{"formula": "Bi2Te4O11", "sg": "C2/c", "xc": "r2SCANh", "static relative permittivity": 31.3}